r2SCAN run on CaNiP2 in I-4m2, tetragonal finished: volume per atom = 17.0 Å³ per atom
r2SCAN run on Mg4Au in I4/m, tetragonal finished: volume-normalised absorption cross-section of a small spherical particle in water over 400–700 nm = 7.5 μm²/μm³, volume-normalised absorption cross-section of a small spherical particle in water over 700–1350 nm = 2.1 μm²/μm³
r²SCAN+U run on BaCoOsO6 in P312, trigonal finished: calculated minimum direct band gap = 0.86 eV, bandgap calculated with spin–orbit coupling (SOC) = 0.61 eV
r²SCAN+rVV10 run on Rb4InNp3S8 in R-3m finished: calculated E_g = 0.00 eV
r2SCAN run on La6RuIn2 in P-62m finished: Fermi-level DOS projected onto La 5d orbitals (per eV per La atom) = 1.14, Fermi-level DOS projected onto La 4f orbitals (per eV per La atom) = 0.12, Fermi-level DOS projected onto Ru 4d orbitals (per eV per Ru atom) = 0.46, Fermi-level DOS projected onto In 5s orbitals (per eV per In atom) = 0.038, Fermi-level DOS projected onto In 5p orbitals (per eV per In atom) = 0.60
r²SCAN+rVV10 run on Cs2K3NiAs2 in P63/mmc, hexagonal finished: Bader partial charge averaged over Cs sites = 0.62 e, Bader partial charge averaged over K sites = 0.72 e, Bader partial charge averaged over Ni sites = -0.36 e, Bader partial charge averaged over As sites = -1.51 e
r2SCAN run on Ni4Fe4PdS8 in F-43m, cubic finished: number of 3p electrons per sulfur atom in filled states = 4.7, occupied S 3p band centre relative to E_F = -5.00 eV
r2SCAN run on Ni5GeSi in P4/mmm finished: minimum Ni–Si interatomic distance = 2.26 Å, minimum Ni–Ge interatomic distance = 2.49 Å, closest Ni–Ni contact distance = 2.49 Å
r²SCAN+U run on NaCaFeF6 in P321, trigonal finished: total magnetic moment per atom = 0.56 Bohr magnetons per atom
r2SCAN run on Rb2Zr6O13 in C2/m finished: formation energy per atom = -3.43 eV/atom
r2SCAN run on Ta4Cr2C3P3 in C2/c finished: DOS at the Fermi level (SOC included) = 0.31 per eV per atom, cohesive energy with SOC = 6.46 eV/atom
r2SCAN run on ScSnF7 in P21/c, monoclinic finished: volume per atom = 13.0 Å³ per atom
r²SCAN+U run on CaFe2O4 (calcium ferrite) in Pmmn, orthorhombic finished: Weiss constant θ = 43 K [lab value: CaFe2O4 (Pnma): Curie-Weiss temperature = -580 K]
r2SCAN run on Lu3CdN in Pm-3m, cubic finished: Bader partial charge averaged over Lu sites = 1.45 e, Bader partial charge averaged over Cd sites = -2.31 e, Bader partial charge averaged over N sites = -2.05 e
r²SCAN shifted to the HSE06 gap run on ordered NaBr0.5Cl0.5O3 in P21, monoclinic finished: refractive index in the long-wavelength limit = 1.67, ε_∞ = 2.78, RI at 589 nm = 1.69, birefringence in the long-wavelength limit = 0.022, birefringence at 589 nm = 0.025, Abbe value = 44
r²SCAN+U run on KMo(BO3)2 in R-3, rhombohedral finished: ab-plane effective electron mass = 1.4 m_e, electron effective mass along [001] = 44 m_e
r²SCAN+U+rVV10 run on MnH2I2 in C2/m finished: Bader partial charge averaged over Mn sites = 1.22 e, Bader partial charge averaged over H sites = -0.01 e, Bader partial charge averaged over I sites = -0.60 e
r²SCAN+rVV10 shifted to the HSE06 gap run on CsKWS4 in P21/m, monoclinic finished: refractive index in the long-wavelength limit = 2.19, ε_∞ = 4.79, RI at 589 nm = 2.36, birefringence in the long-wavelength limit = 0.046, birefringence at 589 nm = 0.077, Abbe value = 7.5
r2SCAN run on Ti3Ni2IrAl3 in P-62m, hexagonal finished: total magnetic moment per atom = 0.19 Bohr magnetons per atom
r²SCAN+rVV10 run on Sn4Bi3 in R-3m, rhombohedral finished: 11 component of the elastic stiffness tensor in Voigt notation = 81.8 GPa, 12 component of the elastic stiffness tensor in Voigt notation = 25.1 GPa, 13 component of the elastic stiffness tensor in Voigt notation = 39.3 GPa, 33 component of the elastic stiffness tensor in Voigt notation = 63.5 GPa, 44 component of the elastic stiffness tensor in Voigt notation = 39.2 GPa, 14 component of the elastic stiffness tensor in Voigt notation = 17.8 GPa
r2SCAN run on NiRhPt2 in I4/mmm, tetragonal finished: total magnetic moment per atom = 0.62 Bohr magnetons per atom
r2SCAN run on Ti4Au3Sn2 in C2/m, monoclinic finished: volume per atom = 18.0 Å³ per atom
r2SCAN run on ordered ScMg0.5Zn0.5Pd2 in R-3m, rhombohedral finished: minimum Sc–Pd interatomic distance = 2.71 Å, minimum Pd–Zn interatomic distance = 2.74 Å, minimum Mg–Pd interatomic distance = 2.77 Å
r2SCAN run on Nd2(C2O4)(HPO3)2·4H2O in P-1, triclinic (remark: 4f levels left out) finished: E_hull = 114 meV per atom, ρ = 3.02 g cm⁻³
r2SCAN run on Cu2ZnSiS4 (copper zinc silicon sulfide) in Pmn21, orthorhombic finished: Bader partial charge averaged over Cu sites = 0.54 e, Bader partial charge averaged over Zn sites = 0.97 e, Bader partial charge averaged over Si sites = 2.63 e, Bader partial charge averaged over S sites = -1.17 e
r²SCAN+U run on Cu3GeO4 in I-42m, tetragonal finished: oxygen site moment = 0.06 μB
r2SCAN run on ordered Mg2In2.5Ga0.5 in P-1, triclinic finished: electronic density of states at the Fermi level N(E_F) = 0.37 per eV per atom
r2SCAN run on YZr3Al8 in R3m, rhombohedral finished: closest Al–Al contact distance = 2.65 Å, minimum Zr–Al interatomic distance = 3.08 Å, minimum Y–Al interatomic distance = 3.15 Å
r2SCAN run on VNi7As2 in I4/mmm, tetragonal finished: total magnetic moment per atom = 0.00 Bohr magnetons per atom
r2SCAN run on CaLa6Mg5 in Cmmm, orthorhombic finished: reflectance at 450 nm = 57 %, reflectance at 550 nm = 59 %, reflectance at 633 nm = 65 %, reflectance at 650 nm = 66 %
r2SCAN run on HfCrZn11 in C2/m, monoclinic finished: formation energy per atom = -0.07 eV/atom
r2SCAN run on ZnSO4 in I-4 finished: average atomic basin volume of zinc from Bader analysis = 11.1 Å3, average atomic basin volume of sulfur from Bader analysis = 3.5 Å3, average atomic basin volume of oxygen from Bader analysis = 17.6 Å3